DFT results

The F<sub>O</sub>-Al<sub>Si</sub> complex in quartz (SiO<sub>2</sub>) (space group P3<sub>2</sub>21, #154) (charge +1, spin 1/2, about C1 symmetry, nucleus: Si with 4 O at 1.59 to 1.65 Å, 1.65 Å from the atom with the most spin) was studied in r2SCAN on HSE06 geometries (remark: HSE06, which gave the structure, may spread the hole too far; the isotropic part lacks core polarization), where its Fermi-contact hyperfine coupling a for silicon-29 equals 19.5 MHz and its ²⁹Si dipolar hyperfine coupling T (A∥ = a<sub>iso</sub> + 2T) equals -0.23 MHz.